Simulation summary

OsAl (space group Pm-3m), Ir on Al's site, rich limits set by the pure elements or spontaneous vacancies, ignoring other compounds by optB86b-vdW on r²SCAN geometries (remark: not checked against measurements) → solution energy (Os-rich, Ir from bulk Ir) 1.34 eV, solution energy (Al-rich, Ir from bulk Ir) 2.08 eV
m-hafnia, W at an interstitial site (W_i), μ_tot(q = +1) = 1 μB, μ_tot(q = 0) = 0 μB by r2SCAN (remark: the spin is unsure; such energies were too low in their lab check) → vertical emission energy if radiative (electron capture at charge +1) 0.18 eV, vertical photoionization energy (electron release from charge 0) 1.80 eV
bare Mo(110) surface, band of the up-and-down vibration of H bonded to three Mo (mixed with the in-plane vibration of H bonded to three Mo; one mode per cell) at the reacting site after the step Et* → CH2=CH2* + H* (earlier: Et is adsorbed alone), slab model with a cell area of 1.1 nm² by PBEsol (remark: such values missed their lab check in r2SCAN+rVV10; the product may have lower forms) → harmonic wavenumber 1166 cm-1
bcc W Σ3(110) twist GB with B solute, solute in interstitial positions, 2.35 per nm² of boundary area by LAK + Landauer transport (remark: the same calculation in r2SCAN missed its lab check on pure metals' clean boundaries; the functionals differ widely on the added resistance; may not be converged) → specific resistance added to the clean boundary's -0.45 fΩ m², specific resistance 1.62 fΩ m², mean electron reflection probability 53.1 %, Landauer conductance per area 0.3279 ×10¹⁵ S/m²
α-quartz SiO2(0001) with 9.7 geminal silanols per nm², then modified (added HF: 0.7 per nm²), recoil ejection of SiF(OH) from the surface, kick along the outward normal to the group SiF(OH) as a whole, which has 2 Si-O bonds to the surface and whose Si lies 3.17 Å below the highest atom, 1.44 nm² cell at 0 K by r2SCAN (remark: not checked against measurements) → frozen-atom removal energy (to take neutral SiF(OH) far away with every atom frozen) 11.14 eV
AlH(CH3)2(a) → Al(CH3)2(a) + H(a) on Al-terminated Al3Ti(110) predosed to a coverage of 6.4 I atoms/nm², periodic surface cell of 1.4 square nanometres by RPBE//rev-vdW-DF2 (remark: the layer has a lower arrangement that the search missed; the barrier may be far too high, as the path may not begin at the reactant's lowest pose; counts from the reactant's rearranged layer; the top may be too high, as its layer is in a higher form than the reactant's; any barrier to entering the layer is left out) → energy of the transition state relative to the gas-phase reactant 0.55 eV
ScCp3 adsorbed on Al/Sc-terminated Al3Sc(111) precovered with 2.5 (Cp) per nm², periodic surface cell of 2.03 square nanometres by RPBE//rev-vdW-DF2 (remark: the same calculation in rev-vdW-DF2 missed its lab check on clean surfaces; the surface itself rearranges; an adsorbed state may be short-lived) → adsorption energy (negative if bound) 0.69 eV, change in adsorption energy from the clean surface (positive if weaker) 0.91 eV
TiC (space group Fm-3m), dissolved Re, rich limits set by the pure elements or spontaneous vacancies, ignoring other compounds by RPBE on r²SCAN geometries (remark: not checked against measurements) → equilibrium activation energy of diffusion as an interstitial, from its most stable site (Ti-rich) 9.12 eV, equilibrium activation energy of diffusion as an interstitial, from its most stable site (C-rich) 9.62 eV
wurtzite GaN (space group P63mc), interstitial Mo, charge +1, spin 1/2, about C3v symmetry, nucleus: Ga with 4 N at 1.93 to 1.95 Å, 3.78 Å from the atom with the most spin, mean of 3 alike by PBEsol on HSE06 geometries → net spin on the atom (in its Voronoi cell) 0.004 electrons
amorphous In-Ga-Zn oxide (In:Ga:Zn = 5:1:3), defect-free, quenched sample 6 by r²SCAN ΔSCF (remark: such values missed their lab check; a learned potential made the glass) → change in the mean binding-energy difference O 1s less In 3d (relative to crystalline In2O3) -0.03 eV, change in the mean binding-energy difference O 1s less Ga 2p (relative to crystalline β-Ga2O3) -0.34 eV, change in the mean binding-energy difference O 1s less Zn 2p (relative to crystalline ZnO) -0.41 eV
perovskite SrTiO3 with 2 Er for Ti and 1 O vacancy in 8 formula units, lowest arrangement found, stress-free, space group P1, pseudocubic axes a ≤ b ≤ c by PBEsol (remark: not checked against measurements) → lattice constant a 3.967 Å, lattice constant b 3.969 Å, lattice constant c 4.039 Å, volume per formula unit 63.60 Å³, mean bond angle at the anions that join octahedra 160.9 degrees, largest deviation of a cell angle from 90° 0.2 degrees
amorphous In-Ga-Zn oxide (In:Ga:Zn = 2:1:3), O atom (neighbours Zn at 2.00 Å (which has 4 O), In at 2.12 Å (5 O), In at 2.20 Å (4 O), Zn at 2.27 Å (5 O); 2.88 Å from the defect) at an O vacancy (charge 0; the missing O was bonded to 3 In and 1 Zn; nearest metals Zn at 1.9 Å, In at 1.9 Å, In at 2.1 Å, In at 2.3 Å and Ga at 3.3 Å), 1 eV broadening, energy scale calibrated to ZnO's measured peak by r²SCAN with half a core hole (remark: such values missed their lab check; a learned potential made the glass) → peak energy of the O K-edge absorption (5th of 5 peaks) 545.7 eV
SiH(CH3)2-OSiH3 cluster (model of a silylated oxide or low-k film) undergoing Si-O bond scission by water in aqueous solution, adduct-free direct route in pure H₂O, 3 explicit waters in addition to the reactants by DLPNO-CCSD(T)/CBS//B3LYP-D4 plus ωB97M-V/SMD solvation (remark: this method missed its lab check; the change with temperature is unreliable) → log10 of the Eyring rate per bond in s⁻¹ (80 °C, in pure water) -8.7, log10 of the Eyring rate per bond in s⁻¹ (160 °C, in pure water) -6.4
rutile stannic oxide (space group P42/mnm, #136), Au atom occupying a Sn lattice site (Au_Sn), charge -1, spin 1, about D2h symmetry, nucleus: O with 3 Sn at 2.04 to 2.08 Å, 4.7 Å from the atom with the most spin, mean of 2 alike by DD-PBE0 on HSE06 geometries (remark: the ground state is unsure) → isotropic ¹⁷O hyperfine coupling a -7.63 MHz, axial ¹⁷O hyperfine coupling b (A∥ = a + 2b) -1.09 MHz, quadrupole coupling eQVzz/h of ¹⁷O 6.47 MHz, net spin on the atom (in its Voronoi cell) 0.013 electrons
single Ag adatom on monolayer h-BN under 1.5% of biaxial tension by transition-state theory on rev-vdW-DF2 (remark: the same calculation in r2SCAN+rVV10 missed its lab check on barriers; the search for paths was incomplete; a saddle lies slightly off the traced path; the prefactor is assumed, and may be tenfold off; only a scale, as the barrier is under 3 kT) → rate per path of hopping in the easiest direction (25 °C) 5.5e+12 s⁻¹, rate per path of hopping in the easiest direction (100 °C) 7.1e+12 s⁻¹, rate per path of hopping in the easiest direction (250 °C) 1e+13 s⁻¹, rate per path of hopping in the easiest direction (400 °C) 1.3e+13 s⁻¹
clean Ge(111)-2×2 adatom surface, reaction GeH3Cl(g) → GeH3* + Cl* (dissociative adsorption; GeH3 goes to the Ge rest atom and Cl to the Ge adatom) at an adatom and the nearest rest atom (bare Ge and bare Ge), 1.66 nm² simulation cell by r²SCAN+rVV10 (remark: not checked against measurements) → adsorption energy before reaction (negative if bound) -0.38 eV, reaction energy (from the separated reactants to the product) -1.43 eV
amorphous mixed oxide of indium, gallium and zinc in the atomic proportions 1:2:1, Zn atom (neighbours O at 1.97, 1.99 and 2.08 Å; H at 1.60 Å; nearest metal Zn at 2.88 Å; 1.6 Å from the defect) at an O vacancy holding one H (charge -1; as H on metal; the missing O was bonded to 1 In and 2 Zn; nearest metals Zn at 1.7 Å, Zn at 1.9 Å, In at 2.3 Å, Ga at 3.3 Å and Ga at 3.7 Å) by r2SCAN (remark: such values missed their lab check; a learned potential made the glass; metals trap two of the electrons, and in HSE06 such forms are almost never as stable as charge +1) → quadrupole coupling C_Q of ⁶⁷Zn -20.8 MHz, field-gradient asymmetry η 0.86
gas-phase dissociation Cu(nacnac)(CNMe) → Cu(nacnac) + CNMe, CNMe: methyl isocyanide, nacnac: N,N'-dimethyl-2,4-pentanediiminato by r²SCAN-D4//ωB97X-D3(BJ) (remark: not checked against measurements) → bond dissociation energy at 0 K 1.85 eV
monoclinic As2Se3 (space group P21/c), Ir on As's site, on the 4e site with 3 Se neighbours at a mean 2.43 Å by HSE06 → distance from the Ir atom to its nearest neighbour, Se (charge +2) 2.43 Å, displacement of the Ir atom from the lattice site (charge +2) 0.91 Å, distance from the Ir atom to its nearest neighbour, Se (charge +1) 2.40 Å, displacement of the Ir atom from the lattice site (charge +1) 0.81 Å, distance from the Ir atom to its nearest neighbour, Se (charge 0) 2.43 Å, displacement of the Ir atom from the lattice site (charge 0) 0.72 Å
dissociation of adsorbed CH3CH2OH into CH3CHOH* and H* on Ru(0001) bearing 1.3 1,5-cyclooctadiene per nm², 1.59 nm² cell, cod: 1,5-cyclooctadiene by rev-vdW-DF2 (remark: this method missed its lab check on clean surfaces' barriers; any barrier to entering the layer is left out) → energy of the transition state relative to the gas-phase reactant 0.08 eV
tetragonal BaTiO3 (space group P4mm), Rh on Ba's site by r²SCAN with HSE06 band edges (remark: the perfect host is probably unstable at 0 K; less sure for a partly filled d or f shell; the host's gap is unsure) → transition level above valence band (0/-1) 2.46 eV, transition level below conduction band (0/-1) 0.85 eV
amorphous In-Zn mixed oxide with a molar In-to-Zn ratio of 1:3, In atom (bonded to 5 O; to 6 O without the defect; 3.79 Å from the defect) at an O vacancy (charge 0; the missing O was bonded to 2 In and 2 Zn; nearest metals In at 1.5 Å, In at 2.0 Å, Zn at 2.5 Å, Zn at 2.9 Å and Zn at 3.0 Å) by r2SCAN (remark: not checked against measurements; a learned potential made the glass; includes a lasting rearrangement of the glass; with the core hole its sign may differ) → initial-state In 1s binding-energy shift (relative to its element's mean in the defect-free film) 0.19 eV, initial-state In 1s binding-energy shift (relative to the same atom without the defect) 0.17 eV
amorphous In-Ga oxide (In:Ga = 1:5), In atom (bonded to 6 O; 3.67 Å from the defect) at interstitial H (charge +1; as a hydroxyl; nearest metals Ga at 2.4 Å, In at 2.6 Å, Ga at 2.7 Å, Ga at 2.9 Å and Ga at 3.0 Å) by r2SCAN (remark: such values missed their lab check, which had only other elements; a learned potential made the glass) → quadrupole coupling C_Q of ¹¹⁵In 248 MHz, field-gradient asymmetry η 0.82
bare Ir(111), N atom (in C8H20N2Si; bonded to H, C and Si) of reacted SiH2(NHtBu)2 (split into C8H20N2Si (on Ir) and 2 × H (on Ir)), coverage 0.63 per nm² by r²SCAN ΔSCF on r²SCAN+rVV10 geometries (remark: its lab check passed, but had no case like this; other products may be lower) → core-level N 1s binding energy (from the Fermi level, calibrated to one measured line) 397.69 eV
4H-SiC(11-20) dosed from the pristine state to 14.9 adsorbed HCl per nm², in-plane supercell area: 1.07 nm2 by HSE06//r²SCAN+rVV10 (remark: a rebuilt layer, which a real surface needn't reach; r2SCAN+rVV10 missed its lab check on level shifts) → highest occupied level of the slab's upper half (relative to vacuum) -7.75 eV, lowest unoccupied level of the slab's upper half (relative to vacuum) -3.75 eV
Pt interstitial in a-Al2O3, charge state q = 0, lowest-energy site per supercell, averaged over supercells by DD-PBE0 on r²SCAN geometries (remark: not checked against measurements; a learned potential made the glass) → solution energy (against a free Pt atom) -2.29 eV
gaseous ZnMe2(PMe3), name: dimethyl(trimethylphosphine)zinc by G0W0@ωB97X-D3(BJ)//ωB97X-D3(BJ) (remark: not checked against measurements) → binding energy of occupied level 14 (counted from the highest, with levels of like energy grouped) 18.2 eV, binding energy of occupied level 15 (counted from the highest, with levels of like energy grouped) 20.8 eV, binding energy of occupied level 16 (counted from the highest, with levels of like energy grouped) 23.0 eV, binding energy of occupied level 17 (counted from the highest, with levels of like energy grouped) 24.7 eV
reactant complex of the gas-phase ligand exchange Mo(N(CH3)2)4 + SiH2I2 → Mo(N(CH3)2)3I + SiH2IN(CH3)2, spin singlet by ωB97M-V//ωB97X-D3(BJ) (ωB97X-V for some structures) (remark: not checked against measurements) → enthalpy at 298 K relative to the separated reactants -45.0 kJ/mol
zinc-blende gallium(III) phosphide, N–Si defect pair (N_P–Si_Ga), charge 0, spin 1/2, about Cs symmetry, nucleus: Ga with 1 N at 2.14 Å and 3 P at 2.39 to 2.40 Å, 3.32 Å from the atom with the most spin, mean of 2 alike by HSE06 (remark: probably depends on the cell's size) → net spin on the atom (in its Voronoi cell) 0.083 electrons, net s spin on the atom (in its PAW sphere) 0.032 electrons, net p spin on the atom (in its PAW sphere) 0.028 electrons, net d spin on the atom (in its PAW sphere) 0.003 electrons
H-terminated Si(110) (one H per surface Si atom), etch step (*Si)(*SiH)SiF2 + HF(g) + HF(g) → (*Si)SiF3 + *SiH2 + HF(g) (HF breaking the Si-Si chain bond, with a second HF as the proton's relay; once the site has reacted with 1 HF), lateral cell size: 1.25 nm² by r²SCAN+rVV10 (remark: other bonds change too) → length of the new Si-F bond in the product 1.62 Å, length of the new Si-H bond in the product 1.50 Å
ligand substitution [Ir(H2O)6]³⁺ + C2H4NO2⁻ → [Ir(C2H4NO2)(H2O)4]²⁺ + 2 H2O in water, ligand, in any protonation state: glycinate by ωB97M-V/SMD//B3LYP-D4 with 12 explicit outer waters (remark: this method missed its lab check; the method's mean absolute error on like measurements is 2.5 log units) → log10 of the binding constant at 25 °C 18.5, standard Gibbs energy of reaction at 25 °C -105.9 kJ/mol
cubic indium(III) phosphide (space group F-43m, #216), C–C defect pair (C_P–C_P), charge state +2 by r2SCAN (remark: leaves out electrons in basins with no nucleus) → Bader charge of In (one atom 4.6 Å from the defect's centre) 0.62 e, Bader charge of P (mean over 2 atoms 5.1 Å from the defect's centre) -0.81 e, Bader charge of P (one atom 5.8 Å from the defect's centre) -0.82 e